MnFeZn4 (space group Immm), +3.38% shear strain between [100] and [001]; vdW-DF-cx; net magnetic moment μ: 0.85 μ_B/atom
L12 trinickel aluminide; PBEsol; net magnetic moment μ: 0.18 μ_B/atom; vs lab value: saturation moment per atom 0.0563 μB (magnetization measurement)
hexagonal Laves phase Mn2Co3Ge (space group P63/mmc), -1.5% biaxial strain in the (11-20) plane, other dimensions held; HSE06; net magnetic moment μ: 2.22 μ_B/atom
CeRuSbO (space group P4/nmm), on the lattice of CeRuAsO; rev-vdW-DF2; net magnetic moment μ: 0.14 μ_B/atom
PbBi$_2$FeO$_6$ (space group R3), R3 chemical order, 42% hetero-pairs; PBEsol; net magnetic moment μ: 0.20 μ_B/atom
vanadyl difluoride (space group Imm2), ++−− spin pattern; LDA; net magnetic moment μ: 0.00 μ_B/atom
Cs2RbVOF5 (space group I4mm); SCAN+rVV10; net magnetic moment μ: 0.10 μ_B/atom
Mn2IrRu2PtAl2 (space group P-4m2), on the lattice of Mn2IrCo2PtAl2; r²SCAN; net magnetic moment μ: 0.89 μ_B/atom
MnLi$_2$GeSe$_4$ (space group I$\bar{4}$2m), collinear up-up-down state; PBEsol+U; net magnetic moment μ: 0.21 μ_B/atom
Cu$_2$Ag$_2$Ni$_3$ (space group C2/m), lattice fixed to that of Pd$_3$Ag$_2$Cu$_2$; HSE06; net magnetic moment μ: 0.43 μ_B/atom
Mn3GaVSe8 (space group R3m), -1% biaxial strain in the (0001) plane; r²SCAN (remark: doubtful); net magnetic moment μ: 0.54 μ_B/atom
Pt$_5$Cr (space group P4/mmm); r²SCAN; net magnetic moment μ: 0.39 μ_B/atom